Simulation summary

* PuB12 in Fm-3m, +3% uniaxial strain along [001], other dimensions held: MACE-MPA-0 (machine-learned potential) strain energy per atom 7.264 meV/atom, applied uniaxial stress (σ > 0 for tension) 9.594 GPa
* NbAs in I41md, ε = -2.25% along [110], all other strain components zero: r2SCAN strain energy per atom 11.50 meV/atom, applied uniaxial stress (σ > 0 for tension) -9.571 GPa
* NiFe7 in Pmmm, (100) in-plane biaxial strain of +1%: PET-OMat-S (machine-learned potential) strain energy per atom 1.178 meV/atom, mean biaxial stress (tension positive) 1.667 GPa
* CrV4 in R-3m, -2% uniaxial strain parallel to [0001]: MACE-MPA-0 (machine-learned potential) strain energy per atom 1.939 meV/atom, applied uniaxial stress (σ > 0 for tension) -2.433 GPa